DFT results

rev-vdW-DF2 predicts that GePBr (P6_3mc) has a volume of 23.3 Å³/atom.